Calculated properties

1. Al(CH₃)ClI* → Al(CH₃)I* + Cl* on the Al-terminated θ-CuAl₂(001) surface: rev-vdW-DF2 length of the breaking Al-Cl bond in the transition state 3.24 Å, magnitude of the TS imaginary frequency with the slab atoms held fixed 77 cm-1, Q_ads^TS (Bader, net) -1.28 e, ΔZPE‡ (forward) -0.02 eV